Calculated properties

hydroxylated m-ZrO2(-111) slab with 4.5 bridge-bonded OH per nm² of surface, Ru atom (bonded to 8 C) of intact adsorbed RuCpEt(CO)2, adsorbate coverage of 0.75 per nm² / PBEsol ΔSCF on r2SCAN+rVV10 geometries (remark: not checked against measurements; less sure for a transition metal in a compound) / core-level Ru 3d5/2 binding-energy shift (relative to Ru bonded to 8 C in gaseous RuCpEt(CO)2): -0.25 eV
ordered AlSb0.125As0.875 (F-43m, cubic), Cu_i defect, chemically ordered alloy / HSE06 + a hydrogenic model with r2SCAN's band mass (remark: a lower state may be missing; less sure for a partly filled d or f shell; this method missed its lab check) / transition level above valence band (+1/0): 1.63 eV / transition level below conduction band (+1/0): 0.03 eV
Ni2Al3 (P-3m1), D513 structure, in shear on (10-11) along [-12-10], other stresses relaxed / PBEsol (remark: the indices depend on the axes' setting, which may be turned 180° about c from the usual one) / true shear stress (at 1.4% shear strain): 1.25 GPa / true shear stress (at 3.5% shear strain): 3.11 GPa / true shear stress (at 7% shear strain): 6.05 GPa / true shear stress (at 10.5% shear strain): 8.81 GPa / true shear stress (at 14% shear strain): 11.2 GPa / true shear stress (at 17.5% shear strain): 13.2 GPa
cubic Y2O3 (Ia-3, cubic), Ca_Y-H_i associate, C1 geometry, q = 0 / HSE06 at r2SCAN's lattice / bond length H-O (at the defect): 0.977 Å / distance H···O (to the nearest acceptor that the defect's H faces): 1.994 Å
Hf0.5Zr0.5O2:(Ge,Ce) in the polar Pca2₁ phase, on 3.12% and 3.12% of cation sites respectively, zero external stress, random alloy modelled by one Hf15Zr15GeCeO64 SQS / HSE06 (remark: not checked against measurements) / lattice constant a: 5.278 Å / lattice constant b: 5.047 Å / lattice constant c: 5.079 Å
amorphous In-Ga-Zn-O (In:Ga:Zn = 1:3:6), O atom (bonded to 4 Zn at 1.92 to 2.32 Å), pristine, quenched model 8 / LAK on r2SCAN geometries (remark: such values missed their lab check; a learned potential made the glass) / quadrupole coupling C_Q of ¹⁷O: 2.26 MHz
amorphous In-Ga-Zn-O (In:Ga:Zn = 1:1:4), O atom (neighbours Ga at 1.96 Å (which has 4 O), Zn at 1.97 Å (4 O), Zn at 2.14 Å (4 O), Zn at 2.14 Å (4 O); 1.78 Å from the defect) at an O vacancy (charge +2; the missing O was bonded to 1 Ga and 3 Zn; nearest metals Ga at 1.8 Å, Zn at 2.0 Å, Zn at 2.3 Å, Zn at 2.5 Å and Ga at 2.9 Å) / HSE06 on r2SCAN geometries (remark: such values missed their lab check; a learned potential made the glass) / quadrupole coupling C_Q of ¹⁷O: -4.30 MHz / field-gradient asymmetry η: 0.63
TiO2(101) (anatase, clean surface), C atom (bonded to 2 F and 2 C; one of 4 alike) of intact adsorbed octafluorocyclobutane, adsorbate coverage of 0.86 per nm² / PBEsol ΔSCF on r2SCAN+rVV10 geometries (remark: its lab check passed, but had no case like this) / core-level C 1s binding energy (from the vacuum level of the adsorbate-free surface, calibrated to one measured line): 296.19 eV